{"formula": "amorphous InGaZnO4 of low density (5.53 g/cm³)", "case": "O atom (bonded to 3 In and 1 Zn; 3.40 Å from the defect) at an O vacancy (charge 0; the missing O was bonded to 3 In and 1 Ga; nearest metals In at 1.7 Å, Ga at 1.8 Å, In at 2.4 Å, In at 2.6 Å and Zn at 3.3 Å)", "xc": "LAK on r2SCAN geometries", "remark": "such values missed their lab check; a learned potential made the glass", "quadrupole coupling C_Q of ¹⁷O [MHz]": -1.34}